Simulation summary

Compound; Symmetry; Theory; Calculated smallest direct gap [eV]; Calculated Eg^SOC [eV]
monoclinic CsCuZrBr₆; C2; HSE; 3.05; 3.04